DFT results

hydrogen-terminated germanium (111) with one Ge-H bond per top-layer atom, etch step (*Ge)3GeH + H2O(g) → (*Ge)3Ge(OH) + H2(g) (H2O replacing H), simulation box with 1.25 nm² in-plane area by HSE06-D3(BJ)//r²SCAN+rVV10 (remark: r2SCAN+rVV10 missed its lab check on barriers) => reaction barrier measured from the adsorbed initial state 1.85 eV, transition-state energy minus the sum of the isolated reactant energies 1.72 eV, reverse barrier height measured from the adsorbed product state 1.68 eV, overall energy barrier (largest increase from any state to a subsequent one, including desorption) 1.85 eV
bare α-Al<sub>2</sub>O<sub>3</sub> (0001) substrate, C atom (bonded to H, O and 2 C) of intact adsorbed iPrOH, surface coverage 0.73 nm⁻² by HSE06 ΔSCF on r²SCAN+rVV10 geometries (remark: not checked against measurements) => core-level C 1s binding-energy shift (relative to C bonded to H, O and 2 C in gaseous iPrOH) 0.57 eV
the gas-phase ion-pair formation e⁻ + Hf(NMe2)3(OiPr) → Hf(NMe2)2(OiPr)⁺ + NMe2⁻ + e⁻ by B2GP-PLYP-D3(BJ)//ωB97X-D3(BJ) (remark: not checked against measurements) => thermochemical threshold at 0 K 9.01 eV
gas-phase reaction SiF(CH3)3 → C2H6 + SiFCH3 by r²SCAN+rVV10//PBE0-D3(BJ) (remark: not checked against measurements) => reaction enthalpy at 298 K 273.1 kJ mol⁻¹
amorphous phase of In-Ga-Zn-O with 4:1:1 cation stoichiometry, O atom (bonded to 3 In and 1 Zn; 3.35 Å from the defect) at an O vacancy holding one H (charge +1; as H on metal; the missing O was bonded to 1 In and 2 Ga; nearest metals Ga at 1.8 Å, In at 2.3 Å, Ga at 2.7 Å, In at 3.6 Å and In at 3.6 Å) by r2SCAN (remark: not checked against measurements; a learned potential made the glass; without the cell's charged background, about 0.2 eV higher per unit of positive charge; with the core hole its sign may differ) => initial-state ΔBE(O 1s) vs. the O mean in the defect-free film 0.84 eV, initial-state ΔBE(O 1s) vs. the same atom without the defect -0.07 eV
otherwise H-covered Si(110), band of the antisymmetric stretch of H bonded to two Si (one mode per cell) at the reacting site after the step SiH3* → SiH* + H2(g) (at two bonded surface atoms (Si-SiH3 and Si-H)), 1.3 nm² cell by r²SCAN+rVV10 (remark: the product may have lower forms) => harmonic vibrational frequency 1567 cm-1, ω<sub>harm</sub> (D in place of H) 1108 cm-1
gaseous MoCl3Br2, name: dibromotrichloromolybdenum by binary-encounter-Bethe (BEB) theory on Hartree-Fock orbitals with an ωB97M-V threshold (remark: not checked against measurements; its ionization threshold is unsure; Hartree-Fock's electronic state may differ from DFT's) => total ionization cross section at an incident electron energy of 70 eV 20.1 Å², total ionization cross section at an incident electron energy of 100 eV 19.3 Å², total ionization cross section at an incident electron energy of 200 eV 14.9 Å², total ionization cross section at an incident electron energy of 500 eV 8.61 Å², total ionization cross section at an incident electron energy of 1000 eV 5.17 Å²
La-doped wurtzite AlN with La on 8.33% of cation sites, film orientation (0001), biaxial strain +3%, one Al<sub>44</sub>La<sub>4</sub>N<sub>48</sub> SQS, switching path: uniform, via layered hexagonal by r²SCAN+rVV10 => transition-state volume per cation 20.86 Å3, c/a ratio at the saddle point 1.371, computed VBM–CBM gap (at the transition state) 2.81 eV
gaseous Ga(CH2SiMe3)Cl2, name: dichloro(trimethylsilylmethyl)gallium by ωB97M-V//ωB97X-D3(BJ) => C 2p character of the orbital vacated on vertical ionization 61 %, Cl 3p character of the orbital vacated on vertical ionization 22 %, Si 3p character of the orbital vacated on vertical ionization 6 %, rms radius of the orbital vacated by ionization without geometry relaxation 2.4 Å
H-covered bixbyite In<sub>2</sub>O<sub>3</sub>(111) (20.3 H/nm², initially bare), removal of one surface atom as H2O(g), periodic surface cell, 1.78 nm² in area by rev-vdW-DF2//r²SCAN+rVV10 (remark: not checked against measurements; a rebuilt layer, which a real surface needn't reach; an upper bound; electrons probably enter the slab's conduction band, so it's sensitive to the cell and method) => minimum removal energy over the sites sampled, any ligands coming from the surface 0.71 eV
IrSi (No. 62), O at a vacancy trap on the Si sublattice, vacancy creation plus O insertion beside 2 Si and 1 Ir, H<sub>2</sub>O dissociating to supply O and give off H<sub>2</sub>, removed Si at the pure element's chemical potential by r²SCAN+rVV10 on rescaled r²SCAN geometries (remark: not checked against measurements) => dissolution energy neglecting zero-point vibrations 4.91 eV, solution energy including r2SCAN zero-point energy 4.68 eV
reaction AlH3I* + Cu* → AlH2I* + CuH* on Cu(111) by rev-vdW-DF2 (remark: this method missed its lab check; a bond is so stretched that an adsorbate may be little more than its pieces) => E<sub>a</sub> relative to separately adsorbed reactants 0.17 eV
cobalt at the Σ7 (21-30)[0001] symmetric tilt grain boundary in hcp ruthenium, 1 solute atom per 0.61 nm² by r2SCAN (remark: only its sign was checked against measurements; the host has moments that may be an artifact) => free-surface minus interface segregation energy per solute atom (Rice-Wang, negative = embrittling), with the solute at its as-cleaved surface site -0.17 eV, solute-induced change in work of separation, without solute migration to a more stable surface site -0.04 J m-2
amorphous phase of In-Ga-Zn-O with 1:1:2 cation stoichiometry, Zn atom (bonded to 4 O at 1.88 to 2.03 Å), non-defective cell, melt-quench realization 6 by r²SCAN with semicore states (remark: such values missed their lab check; a learned potential made the glass) => ⁶⁷Zn quadrupolar coupling constant C_Q -26.4 MHz
amorphous phase of InGaZnO<sub>4</sub> (3 K/ps quench), O atom (bonded to 1 In, 2 Ga and 1 Zn; to 1 In, 1 Ga and 1 Zn without the defect; 2.77 Å from the defect) at interstitial H (charge -1; as a hydroxyl; nearest metals Zn at 2.5 Å, Zn at 2.6 Å, Ga at 2.7 Å, Zn at 2.8 Å and Ga at 3.2 Å) by LAK on r²SCAN geometries (remark: such values missed their lab check; a learned potential made the glass; metals trap two of the electrons, and in HSE06 such forms are almost never as stable as charge +1; includes a lasting rearrangement of the glass) => C_Q(¹⁷O) -2.26 MHz
YAG (Y<sub>3</sub>Al<sub>5</sub>O<sub>12</sub>), C<sub>i</sub> by DD-RSH-CAM (remark: a lower state may be missing; the host's gap may be too wide; this method missed its lab check) => (0/−) defect level above the top of the valence band 5.60 eV, (0/−) defect level below the bottom of the conduction band 2.49 eV, (−/2−) defect level above the top of the valence band 6.08 eV, (−/2−) defect level below the bottom of the conduction band 2.01 eV
a-Ta<sub>2</sub>O<sub>5</sub> with a surface OH coverage of 4.7 per nm², reaction MoCl5 → MoCl4* + Cl* at a full inhibitor layer of acetic acid (bound by AcOH + OH* → C2H3O2* + H2O; 3.9 per nm²), lateral cell area 1.27 nm², under 10 Pa of gas by transition-state theory on rev-vdW-DF2//r²SCAN+rVV10 (remark: not checked against measurements; a lower path may exist; from a constrained structure, not a true saddle; one patch of a glass that a learned potential made; the reference layer relaxed to a lower form; the slab has a lower form; the top may be a constrained point on the way into the layer; with estimated vibrations) => decadic logarithm of the rate coefficient in s⁻¹ for reaction out of the adsorbed state at 400 °C 3.7
RhAl (Pm-3m), cleavage on the (111) plane, cut between atomic planes 0.86 Å apart, with Al outermost on one side and Rh on the other by r2SCAN => areal density of broken bonds 78.2 per nm², elastic stiffness C′_33 (x′_3 along the plane normal) 379 GPa
Mo(110), with half a layer of O in threefold hollows (2×1), Ti atom (bonded to 4 Cl, and to 2 O of the surface) of intact adsorbed TiCl4, coverage 0.89 per nm² by RPBE ΔSCF on r²SCAN+rVV10 geometries (remark: its lab check passed, but had no case like this; partly dissociated, with a bond stretched by over 18%; its calibration, in a metal, may not carry over; at best metastable, as a reacted form is lower; less sure for a transition metal in a compound) => Ti 2p3/2 XPS peak position on a Fermi-referenced binding-energy scale calibrated with one measured line 455.68 eV
monoclinic HfO<sub>2</sub> (No. 14), Sr<sub>Hf</sub>, total spin moment of 0 μB in the 0 charge state and 1 μB in the -1 charge state, with a metastable structure in the 0 charge state by HISS (remark: one charge is never the lowest (negative U); from an extrapolated curve; such barriers missed their lab check, and real ones can be far lower) => Marcus activation energy for electron capture by the defect in charge state 0 0.06 eV
alpha-quartz SiO2 (P3221), Sn on Si's site next to interstitial O, charge +1, spin 1/2, about C1 symmetry, nucleus: Si with 4 O at 1.60 to 1.62 Å, 4.33 Å from the atom with the most spin by PBEsol on HSE06 geometries => site spin magnetisation (Voronoi-cell integration) 0.000 electrons
pseudomorphic Hf on bare TiN(111), ending in Ti by r²SCAN+rVV10 => biaxial misfit strain relative to the film's own hcp (0001) plane (tensile positive) -6.3 %
single adsorbed C atom on Si-terminated PtSi(011), cell axes ordered b < a < c by r²SCAN+rVV10//rev-vdW-DF2 (remark: the same calculation in rev-vdW-DF2 missed its lab check) => ΔE<sub>form</sub> (ref. CH<sub>4</sub>(g) and H<sub>2</sub>(g)) 3.51 eV
transition state of the gas-phase reaction Ru(C2H5)Cp(CO) + Si(OH)(NH2)3 → RuH(OSi(NH2)3)(C2H5)Cp(CO), singlet path; second reactant: a molecular model of a silanol on nitride; surface modeled: silicon nitride by ωB97X-D3(BJ) => magnitude of the imaginary vibrational frequency 1063 cm-1, sum of Hirshfeld atomic charges Σq over the fragment from reactant 1 0.22 e
ScRuP (No. 189), r2SCAN-optimized geometry by HSE06 + Boltzmann transport with a constant mean free path (remark: the same calculation in r2SCAN missed its lab check; so anisotropic that a polycrystal's value can lie far from the mean) => low-field ordinary Hall constant at 295 K for a field applied along the a direction (positive if hole-like) -7.65 ×10⁻¹⁰ m³/C, ordinary Hall resistivity per unit field ρ<sub>H</sub>/B at 295 K for weak B along c (negative for electron-like conduction) 52.1 ×10⁻¹⁰ m³/C, orientation-averaged normal Hall coefficient at 295 K (low field, negative for n-type conduction) 12.3 ×10⁻¹⁰ m³/C
ZrIr (No. 63), single-crystalline, (111) top surface, in-plane current with I ⟂ [10-1], specularity parameter p = 0 at all surfaces by r²SCAN + a Boltzmann size-effect model (remark: not checked against measurements; its bulk resistivity comes from a calculation that missed its lab check) => thin-film resistivity at 295 K and 5 nm thickness 94.7 uOhm cm, thin-film resistivity at 295 K and 10 nm thickness 70.0 uOhm cm, thin-film resistivity at 295 K and 20 nm thickness 55.8 uOhm cm
amorphous Ga-Zn mixed oxide with a molar Ga-to-Zn ratio of 5:1, Ga atom (neighbours O at 1.88, 1.89, 1.89 and 1.89 Å; nearest metal Ga at 2.99 Å; 1.97 Å from the defect) at an O vacancy (charge +1; the missing O was bonded to 3 Ga; nearest metals Ga at 1.8 Å, Ga at 2.0 Å, Ga at 2.3 Å, Ga at 3.2 Å and Ga at 3.7 Å) by HSE06 on r²SCAN geometries (remark: a learned potential made the glass; this form is never the stable one in HSE06) => atomic s spin population ρ<sub>s</sub> in the PAW sphere 0.013 electrons, α minus β p-electron population in the atom's PAW sphere 0.014 electrons, l = 2 spin population in the atom's PAW augmentation sphere 0.007 electrons
isolated neutral Mn–Fe atom pair, lowest-energy electronic solution found by scalar-relativistic r²SCAN => highest occupied molecular orbital (HOMO) energy at r = 0.5 Å -4.19 eV, highest occupied molecular orbital (HOMO) energy at r = 0.6 Å -4.44 eV, highest occupied molecular orbital (HOMO) energy at r = 0.7 Å -4.23 eV, highest occupied molecular orbital (HOMO) energy at r = 0.8 Å -3.26 eV, highest occupied molecular orbital (HOMO) energy at r = 0.9 Å -3.42 eV, highest occupied molecular orbital (HOMO) energy at r = 1 Å -3.42 eV
W (No. 223), shear displacement by [100] across the (011) plane, glide plane in the 0.89 Å interlayer gap by PBEsol on r²SCAN geometries (remark: not checked against measurements) => unstable SFE with both in-plane and out-of-plane relaxation 2539 mJ/m²
wurtzite AlN with 8.33% Hf on the cation sublattice and 8.33% C on the anion sublattice, zero external stress, single Al<sub>44</sub>Hf<sub>4</sub>C<sub>4</sub>N<sub>44</sub> SQS cell, lowest-lying free (unconstrained) switching path found, 48-f.u. cell by PBEsol (remark: not checked against measurements) => ΔE<sub>sw</sub> (switching barrier) 83.7 meV per formula unit
aqueous conversion of [Pb(NO3)(H2O)4]⁺ (roughly square pyramidal, singlet, ligand bound by 1 O) to [Pb(NO3)(H2O)4]⁺ (pentagonal pyramidal, singlet, ligand bound by 2 O), ligand, in any protonation state: nitrate by LC-ωPBE-D3(BJ)/SMD//B3LYP-D4 with no outer waters (remark: not checked against measurements) => standard Gibbs energy difference (products − reactants) at 25 °C -11.4 kJ mol⁻¹
gas-phase reaction Si(SiH3)Cl3 → Si(SiH3)Cl2 + Cl by ωB97M(2)//PBE0-D3(BJ) => bond dissociation enthalpy, ΔH_298 451.0 kJ mol⁻¹